Simulation summary

Within DFT-PBEsol, a sheet of InSbTe3 is found to have a computed E_gap of 0.25 eV.

Within PBE+D3, O_N (next to 2 Ge and 1 Si) in tetragonal ordered Ge2.5Si0.5N4 in I-4 (doped with 6.25% oxygen) is found to have a net spin magnetic moment per cell of 1 μB and a maximum local spin moment of 0.713 μB.

Within DFT-PBEsol, the (11-20) face of rhombohedral CoFeSi4 in R-3m (film 7.5 angstroms in thickness) (remark: doubtful) is found to have a surface energy of 1.89 J m⁻².

Within DFT-PBE, the (010) surface of MgCdZn2O4 in Amm2 (4.0 Å film) is found to have a surface energy of 2.37 J m⁻².

Within DFT-PBEsol, the (010) face of monoclinic AgAl5Cu4 in Cm (film 4.1 angstroms in thickness) is found to have a WF of 4.59 eV.

Within DFT-PBE, the (11-20) surface of TaCo2Cu in P3m1 (5.3 Å film) is found to have a WF of 3.98 eV.

Within DFT (LDA), Ga_In in monoclinic ordered Sc0.75In0.25N in C2/m (on 1 of 4 sublattice sites) (remark: doubtful: it includes the strain energy of another functional's geometry) is found to have a substitutional energy of -0.52 eV.

In the lab, bulk InSb (sphalerite, F-43m) shows a band gap of 0.18 eV (at Γ). The (110) face of InSb (film 18.4 angstroms in thickness) was studied in WC, where its computed E_gap equals 0.39 eV.